Calculated properties

HSE06 gives Sn_Si at the NiSi2(110)/Si(110) interface (1.59×10¹⁴ per cm²) (remark: an idealized interface; the same calculation in r2SCAN failed its lab check) a barrier height for electrons (ΦB,n) of 0.40 eV and a ΦBp of 0.75 eV.